DFT results

Q: What does r²SCAN with semicore states give for a Ga atom (bonded to 4 O at 1.79 to 1.91 Å) (the higher in coupling of 2 such) in amorphous In-Ga-O with In:Ga = 1:5 (defect-free, quenched sample 3) (remark: such values missed their lab check; a learned potential made the glass)?
A: The C_Q(⁷¹Ga) is 19.6 MHz.

Task: estimate the r2SCAN meta-GGA result for a Ga atom (bonded to 4 O; 3.43 Å from the defect) at an O vacancy (charge 0; the missing O was bonded to 4 Zn; nearest metals Zn at 1.7 Å, Zn at 1.8 Å, Zn at 2.0 Å, Zn at 3.1 Å and Zn at 3.3 Å) in amorphous Ga-Zn-O with Ga:Zn = 1:2 (remark: such values missed their lab check; a learned potential made the glass).
Answer: C_Q(⁷¹Ga) -12.9 MHz and η_Q 0.54

Task: estimate the HSE06 on r²SCAN geometries result for a Ga atom (bonded to 4 O; 3.21 Å from the defect) at an O vacancy holding one H (charge +1; as H on metal; the missing O was bonded to 2 In, 1 Ga and 1 Zn; nearest metals Ga at 1.7 Å, In at 2.2 Å, In at 2.5 Å, Zn at 2.5 Å and Ga at 3.2 Å) in amorphous oxide with a metal composition of In:Ga:Zn = 2:1:3 (remark: such values missed their lab check; a learned potential made the glass).
Answer: C_Q(⁷¹Ga) 17.6 MHz

Q: What does r²SCAN with semicore states give for a Ga atom (bonded to 4 O at 1.80 to 1.89 Å) in amorphous oxide with a metal composition of In:Ga:Zn = 1:4:1 (defect-free, quenched sample 5) (remark: such values missed their lab check; a learned potential made the glass; the sign means little, as η is near 1)?
A: The C_Q(⁷¹Ga) is 21.4 MHz.

Task: estimate the HSE06 on r²SCAN geometries result for a Ga atom (bonded to 4 O; 2.92 Å from the defect) at interstitial H (charge -1; as H on metal; nearest metals Ga at 1.6 Å, Zn at 1.8 Å, Ga at 2.9 Å, Ga at 3.2 Å and In at 3.4 Å) in amorphous In-Ga-Zn oxide (In:Ga:Zn = 3:2:1) (remark: such values missed their lab check; a learned potential made the glass; usually not the lowest form at this charge).
Answer: C_Q(⁷¹Ga) 13.0 MHz

Task: estimate the HSE06 on r²SCAN geometries result for a Ga atom (bonded to 4 O; 2.11 Å from the defect) at an O vacancy holding one H (charge +1; as H on metal; the missing O was bonded to 3 Ga; nearest metals Ga at 1.8 Å, Ga at 2.1 Å, Ga at 2.9 Å, Ga at 3.1 Å and Ga at 3.7 Å) in amorphous Ga-Zn-O with Ga:Zn = 5:1 (remark: such values missed their lab check; a learned potential made the glass; includes a lasting rearrangement of the glass).
Answer: C_Q(⁷¹Ga) 32.6 MHz

Task: estimate the LAK on r²SCAN geometries result for a Ga atom (bonded to 5 O at 1.88 to 1.96 Å) in amorphous Ga-Zn oxide (Ga:Zn = 2:1) (defect-free, quenched sample 8) (remark: such values missed their lab check; a learned potential made the glass).
Answer: C_Q(⁷¹Ga) -16.3 MHz

Q: What does HSE06 on r²SCAN geometries give for a Ga atom (bonded to 5 O; 2.49 Å from the defect) at interstitial H (charge +1; as a hydroxyl; nearest metals Ga at 2.5 Å, In at 2.6 Å, Ga at 2.6 Å, In at 2.7 Å and In at 2.9 Å) in amorphous In-Ga-O with In:Ga = 1:2 (remark: such values missed their lab check; a learned potential made the glass)?
A: The C_Q(⁷¹Ga) is -14.2 MHz.

Q: What does r2SCAN meta-GGA give for a Ga atom (bonded to 4 O; 3.39 Å from the defect) at an O vacancy (charge +2; the missing O was bonded to 3 In and 1 Ga; nearest metals In at 2.1 Å, Ga at 2.2 Å, In at 2.3 Å, In at 2.6 Å and Ga at 3.4 Å) in amorphous In-Ga oxide (In:Ga = 1:1) (remark: such values missed their lab check; a learned potential made the glass; the sign means little, as η is near 1)?
A: The C_Q(⁷¹Ga) is 20.4 MHz and the η_Q is 0.92.

Q: What does r2SCAN meta-GGA give for a Ga atom (bonded to 4 O; 3.36 Å from the defect) at an O vacancy (charge 0; the missing O was bonded to 2 In and 2 Ga; nearest metals Ga at 1.8 Å, In at 1.9 Å, Ga at 2.4 Å, In at 2.6 Å and Ga at 3.4 Å) in amorphous InGaZnO4 of low density (5.53 g/cm³) (remark: such values missed their lab check; a learned potential made the glass)?
A: The C_Q(⁷¹Ga) is -19.2 MHz and the η_Q is 0.26.

Q: What does HSE06 on r²SCAN geometries give for a Ga atom (bonded to 4 O; 3.19 Å from the defect) at interstitial H (charge -1; as H on metal; nearest metals Ga at 1.6 Å, Zn at 1.7 Å, Zn at 2.7 Å, Ga at 2.7 Å and Ga at 3.2 Å) in amorphous Ga-Zn-O with Ga:Zn = 1:1 (remark: such values missed their lab check; a learned potential made the glass; usually not the lowest form at this charge; includes a lasting rearrangement of the glass)?
A: The C_Q(⁷¹Ga) is 14.5 MHz.

Task: estimate the r²SCAN with semicore states result for a Ga atom (bonded to 5 O at 1.85 to 2.06 Å) in amorphous In-Ga-Zn oxide (In:Ga:Zn = 2:3:1) (defect-free, quenched sample 5) (remark: such values missed their lab check; a learned potential made the glass).
Answer: C_Q(⁷¹Ga) -15.5 MHz

Task: estimate the HSE06 on r²SCAN geometries result for a Ga atom (with a share of the trapped electrons; neighbours O at 1.85, 1.85 and 1.91 Å; nearest metal Zn at 2.72 Å; 1.6 Å from the defect) at an O vacancy (charge 0; the missing O was bonded to 1 In, 1 Ga and 1 Zn; nearest metals Ga at 1.6 Å, In at 1.6 Å, Zn at 2.0 Å, In at 3.3 Å and Zn at 3.4 Å) in amorphous oxide with a metal composition of In:Ga:Zn = 2:1:2 (remark: such values missed their lab check; a learned potential made the glass).
Answer: C_Q(⁷¹Ga) 10.8 MHz and η_Q 0.60

Task: estimate the r2SCAN meta-GGA result for a Ga atom (bonded to 5 O; 3.58 Å from the defect) at an O vacancy holding one H (charge +1; as H on metal; the missing O was bonded to 3 Ga; nearest metals Ga at 1.9 Å, Ga at 2.0 Å, Ga at 2.4 Å, Ga at 2.8 Å and Ga at 3.6 Å) in amorphous Ga2O3 (a-Ga2O3) (remark: such values missed their lab check; a learned potential made the glass; the sign means little, as η is near 1).
Answer: C_Q(⁷¹Ga) -19.6 MHz and η_Q 1

Task: estimate the LAK on r²SCAN geometries result for a Ga atom (bonded to 4 O at 1.84 to 1.87 Å) in amorphous In-Ga oxide (In:Ga = 2:1) (defect-free, quenched sample 8) (remark: such values missed their lab check; a learned potential made the glass).
Answer: C_Q(⁷¹Ga) -2.7 MHz

Task: estimate the HSE06 on r²SCAN geometries result for a Ga atom (bonded to 4 O; 3.85 Å from the defect) at an O vacancy (charge 0; the missing O was bonded to 2 In and 2 Zn; nearest metals Zn at 1.4 Å, In at 1.8 Å, Zn at 2.3 Å, In at 3.1 Å and Zn at 3.2 Å) in amorphous oxide with a metal composition of In:Ga:Zn = 1:3:2 (remark: such values missed their lab check; a learned potential made the glass).
Answer: C_Q(⁷¹Ga) 11.1 MHz